First-principles data

## LuCoH3 (space group Cmcm)
r2SCAN meta-GGA results
current spin polarization along the optimal direction: 0.0 %
maximum altermagnetic splitting ΔE<sub>max</sub>: 0.00 eV
average AM spin splitting: 0.000 eV

## NaMnFeF<sub>7</sub> (space group Imma)
r2SCAN+U results
current spin polarization along the optimal direction: 0.0 %
maximum altermagnetic splitting ΔE<sub>max</sub>: 0.00 eV
average AM spin splitting: 0.000 eV
energy of the lowest non-altermagnetic order relative to the lowest altermagnetic order: -3.3 meV per magnetic atom

## TlCuOF (space group I2<sub>1</sub>2<sub>1</sub>2<sub>1</sub>)
r2SCAN+rVV10 results
current spin polarization along the optimal direction: 0.0 %
maximum altermagnetic splitting ΔE<sub>max</sub>: 0.00 eV
average AM spin splitting: 0.000 eV
energy of the lowest non-altermagnetic order relative to the lowest altermagnetic order: -27.6 meV per magnetic atom

## MnCrAsO<sub>6</sub> (space group P4<sub>2</sub>nm)
r2SCAN+U results
current spin polarization along the optimal direction: 0.0 %
maximum altermagnetic splitting ΔE<sub>max</sub>: 0.00 eV
average AM spin splitting: 0.000 eV
energy of the lowest non-altermagnetic order relative to the lowest altermagnetic order: -12.2 meV per magnetic atom

## Fe<sub>2</sub>SiO<sub>4</sub>F (space group C2/m)
r2SCAN+U results
current spin polarization along the optimal direction: 0.0 %
maximum altermagnetic splitting ΔE<sub>max</sub>: 0.00 eV
average AM spin splitting: 0.000 eV
energy of the lowest non-altermagnetic order relative to the lowest altermagnetic order: -13.8 meV per magnetic atom

## pyrite-type MnSe2 (space group Pa-3)
r2SCAN+rVV10 results
current spin polarization along the optimal direction: 0.0 %
maximum altermagnetic splitting ΔE<sub>max</sub>: 0.00 eV
average AM spin splitting: 0.000 eV
energy of the lowest non-altermagnetic order relative to the lowest altermagnetic order: -3.0 meV per magnetic atom

## CsCoF<sub>4</sub> (space group P4/mmm)
r2SCAN+U results
current spin polarization along the optimal direction: 0.0 %
maximum altermagnetic splitting ΔE<sub>max</sub>: 0.00 eV
average AM spin splitting: 0.000 eV

## ThFeSi (space group I4<sub>1</sub>md)
r2SCAN meta-GGA results
current spin polarization along the optimal direction: 57 %
maximum altermagnetic splitting ΔE<sub>max</sub>: 0.63 eV
average AM spin splitting: 0.114 eV
energy of the lowest non-altermagnetic order relative to the lowest altermagnetic order: 46.6 meV per magnetic atom